Calculated properties

Q: What does r²SCAN+rVV10 give for a-In₀.₅₂Sn₀.₃₆Ge₀.₁₂Ox (remark: a learned potential made the glass; this method failed its lab check; its conductivities tend to be low)?
A: The κ at 300 K in the Allen-Feldman model is 0.764 W/m·K and the 300 K thermal diffusivity is 0.311 mm²/s.

Q: What does r²SCAN+rVV10 give for a-SiYAlOxNy (Si:Y:Al = 72:21:7, O:N = 50:50) (remark: a learned potential made the glass; this method failed its lab check; its conductivities tend to be low)?
A: The κ at 300 K in the Allen-Feldman model is 0.973 W/m·K and the 300 K thermal diffusivity is 0.472 mm²/s.

Q: What does r²SCAN+rVV10 give for a-Zr0.65Ta0.29Hf0.06O2.145 (remark: a learned potential made the glass; this method failed its lab check; its conductivities tend to be low)?
A: The κ at 300 K in the Allen-Feldman model is 0.904 W/m·K and the 300 K thermal diffusivity is 0.367 mm²/s.

Task: estimate the r²SCAN+rVV10 result for a-Si–C–N–H (35 at.% Si, 11 at.% C, 33 at.% N and 21 at.% H, ρ = 2.278 g/cm³) (remark: a learned potential made the glass; this method failed its lab check; its conductivities tend to be low).
Answer: κ at 300 K in the Allen-Feldman model 0.894 W/m·K and 300 K thermal diffusivity 0.494 mm²/s